| Formula | Symmetry | Case | Theory | Remark | Result |
|---|---|---|---|---|---|
| MgZnTe2 | I-42d, #122 | V_Mg defect | HSE06 | further charges may be stable | (2+/0) CTL above the VBM 0.43 eV; (2+/0) CTL below the CBM 2.36 eV; (0/-) CTL above the VBM 0.76 eV; (0/-) CTL below the CBM 2.03 eV; (-/2-) CTL above the VBM 0.85 eV; (-/2-) CTL below the CBM 1.94 eV |
| SrCu2O4 | I41/a, #88 | Sr_i defect | HSE06 | further charges may be stable | (2+/+) CTL above the VBM 0.18 eV; (2+/+) CTL below the CBM 2.13 eV; (+/0) CTL above the VBM 2.01 eV; (+/0) CTL below the CBM 0.30 eV |
| LaY7O12 | C2/c, #15 | Ni_Y defect, 8f site at (0.22, 0.25, 0.72) | r2SCAN with HSE06 band edges | - | (0/-) CTL above the VBM 1.90 eV; (0/-) CTL below the CBM 3.67 eV; (-/2-) CTL above the VBM 4.07 eV; (-/2-) CTL below the CBM 1.50 eV; (2-/3-) CTL above the VBM 4.43 eV; (2-/3-) CTL below the CBM 1.14 eV |
| GaN | - | Cr_Ga defect | HSE06 | - | (+/0) CTL above the VBM 2.07 eV; (+/0) CTL below the CBM 1.13 eV; (0/-) CTL above the VBM 3.05 eV; (0/-) CTL below the CBM 0.15 eV |
| L-Mg2NF | - | V_F defect | HSE06 | - | (+/0) CTL above the VBM 2.23 eV; (+/0) CTL below the CBM 1.37 eV; (0/-) CTL above the VBM 3.03 eV; (0/-) CTL below the CBM 0.57 eV |
| InSiO3 | P-31m, #162 | H_i defect | HSE06 | - | (+/-) CTL above the VBM 3.27 eV; (+/-) CTL below the CBM 1.09 eV |
| AgNiSbS3 | P212121, #19 | V_Ni defect | r2SCAN with HSE06 band edges | further charges may be stable | (2+/0) CTL above the VBM 0.06 eV; (2+/0) CTL below the CBM 1.67 eV; (0/2-) CTL above the VBM 0.80 eV; (0/2-) CTL below the CBM 0.92 eV |
| monoclinic Ga2O3 | - | N_i defect | DD-RSH-CAM | further charges may be stable | (3+/+) CTL above the VBM 2.67 eV; (3+/+) CTL below the CBM 3.06 eV; (+/0) CTL above the VBM 3.25 eV; (+/0) CTL below the CBM 2.48 eV; (0/3-) CTL above the VBM 5.49 eV; (0/3-) CTL below the CBM 0.24 eV |
| monoclinic Sr2ZnWO6 | - | N_O defect, Wyck. 4e, frac. coords [0.27, 0.72, 0.03] | HSE06 | The perfect crystal gains by a distortion that a defect or a carrier set off in another calculation, so it is probably unstable at 0 K, and these numbers are for the undistorted form | (3+/2+) CTL above the VBM 1.15 eV; (3+/2+) CTL below the CBM 3.43 eV |
| Sr2ZrO4 | Pbam, #55 | Al_Zr defect | HSE06 | - | (+/-) CTL above the VBM 1.13 eV; (+/-) CTL below the CBM 3.98 eV |
| olivine-type Ca2SiSe4 | - | Se_Si defect | HSE06 | - | (2+/0) CTL above the VBM 0.93 eV; (2+/0) CTL below the CBM 2.53 eV; (0/-) CTL above the VBM 2.10 eV; (0/-) CTL below the CBM 1.35 eV; (-/2-) CTL above the VBM 2.19 eV; (-/2-) CTL below the CBM 1.26 eV |
| Y3TaO7 | C2221, #20 | Y_Ta defect | r2SCAN with HSE06 band edges | - | (-/2-) CTL above the VBM 1.30 eV; (-/2-) CTL below the CBM 3.85 eV |
| Ag2GaAlO4 | P-3m1 | Ag vacancy | r2SCAN with HSE06 band edges | - | (0/-) CTL above the VBM 0.12 eV; (0/-) CTL below the CBM 2.30 eV |
| Ge | - | Na_i defect | r2SCAN with HSE06 band edges | - | (+/0) CTL above the VBM 0.76 eV; (+/0) CTL below the CBM 0.00 eV |
| MgTe2O5 | Pbcn, #60 | Mg_Te defect | HSE06 | further charges may be stable | (-/2-) CTL above the VBM 0.74 eV; (-/2-) CTL below the CBM 2.63 eV |
| AgCuGa2Se4 | I-4, #82 | H_i defect | HSE06 | further charges may be stable | (+/-) CTL above the VBM 1.21 eV; (+/-) CTL below the CBM 0.10 eV |